Computed values

Crystal & Space group & Case & Functional & Quadrupole coupling eQVzz/h of ⁶⁹Ga [MHz] & Field-gradient asymmetry η & Net spin on the atom (in its Voronoi cell) [electrons] & Net s spin on the atom (in its PAW sphere) [electrons] & Net p spin on the atom (in its PAW sphere) [electrons] & Net d spin on the atom (in its PAW sphere) [electrons] \\
\hline
wurtzite GaN & P63mc & Be on Ga's site next to Mg on Ga's site, charge -1, spin 1/2, about C1 symmetry, nucleus: Ga with 4 N at 1.93 to 1.97 Å, 1.97 Å from the atom with the most spin & HSE06 & 8.59 & 0.64 & -0.006 & -0.005 & -0.011 & 0.009 \\